Formula & Symmetry & Method & Result \\
\hline
YPdPtSn & F-43m, no. 216 & r²SCAN & position of the reflectivity dip 450 nm; R at the reflectance dip 21 % \\
Cs2Mg2InCl7 & I4/mmm & HSE06 & calculated E_gap 5.08 eV \\